According to r²SCAN + SOC, Ba6Ge2NH (space group P2_1/c, No. 14) has an energy separation of the spin-split valence bands of 0.00 meV, a valence-band linear Rashba/Dresselhaus spin-splitting coefficient of 0.00 eV Å, a magnitude of the conduction-band spin splitting of 0.00 meV and a conduction band spin splitting parameter αc of 0.00 eV Å. At the r2SCAN level, NaPTeO5 (space group P-1) shows an electric field gradient Vzz at Te of -55.9 ×10²¹ V/m² and an EFG asymmetry parameter η at the Te site of 0.24.